When the yttrium gallium nitride YGaN2 (space group #10) (in the ScGaN2 lattice) is calculated with r2SCAN0, the calculated smallest valence-to-conduction band gap at the same k-point is 3.099 eV.